wurtzite CoO, transition: Néel by r2SCAN+U fit to orders -> θCW (fit to energies of magnetic configurations) -343 K [lab value: CoO (Fm-3m): Curie-Weiss temperature -330 K (fcc magnetic ion lattice)]
Tl2MnGeTe4 [I-42m], transition: either by r2SCAN+rVV10 fit to orders -> θCW (fit to energies of magnetic configurations) -129 K